Computed values

lone Al adatom on free-standing phosphorene-like (puckered) monolayer SnS by HSE06 hybrid DFT (remark: such sites, shapes and spins missed their lab check) => Al atom height h relative to the outer atomic plane of the sheet at charge +1 1.42 Å, Bader charge of Al for the defect in charge state +1 0.85 e, net spin magnetic moment (q = 0) 1 μ_B, nearest-neighbor distance of the Al atom (to S) in the 0 charge state 2.39 Å, Al atom height h relative to the outer atomic plane of the sheet at charge 0 1.54 Å, Bader charge of Al for the defect in charge state 0 0.63 e